Calculated properties

[DFT (PBEsol)] ordered Ba0.25Ca0.75S in Cmmm, P2/m order: energy relative to the Cmmm ordering = 0.000 meV atom⁻¹
[HSE12s] HfTi2Zn2Al2 in Cm, Cm order with 70% unlike pairs (remark: doubtful: it includes the strain energy of another functional's geometry): energy relative to the Cmmm ordering = -6.543 meV atom⁻¹
[OFR2] Y4IrTe3 in I4/mmm (remark: doubtful: it includes the strain energy of another functional's geometry): energy relative to the Cmmm ordering = 184.4 meV atom⁻¹
[hybrid DFT (HSE06)] ordered Cs0.5Rb0.5F2 in I41/amd (remark: doubtful: it includes the strain energy of another functional's geometry): energy relative to the Cmmm ordering = -51.39 meV atom⁻¹
[hybrid DFT (HSE06)] MnFeCo6 in I4/mmm (remark: doubtful: it includes the strain energy of another functional's geometry): energy relative to the Cmmm ordering = -23.94 meV atom⁻¹